Calculated properties

According to r²SCAN, from the optical spectrum, zirconium silicon selenide in P4/nmm has a plasma energy of the free electrons of 2.24 eV.
According to r²SCAN, from the optical spectrum, NiPtIn2Sn2 in P-4m2 has a plasma energy of the free electrons of 6.23 eV.